First-principles data

PBEsol ΔSCF on r²SCAN geometries run on wurtzite AlN in P63mc, O on N's site next to O on N's site, charge 0, atom: Al with 1 O at 1.80 Å, 2 N at 1.89 to 1.90 Å and 1 Al at 2.56 Å, 1.8 Å from the defect (remark: such values missed their lab check, which had only other elements) finished: core-level Al 2p binding-energy shift (relative to the perfect crystal) = -0.29 eV
r²SCAN ΔSCF run on alpha-aluminium oxide in #167, H(i)–Cl(O) pair, charge +2, atom: Al with 5 O at 1.81 to 2.02 Å and 1 Cl at 2.13 Å, 2.1 Å from the defect (remark: such values missed their lab check, which had only other elements) finished: core-level Al 2p binding-energy shift (relative to the perfect crystal) = 0.65 eV, initial-state part of the Al 2p shift (relative to the perfect crystal) = 0.74 eV, final-state (screening) part of the Al 2p shift (relative to the perfect crystal) = -0.09 eV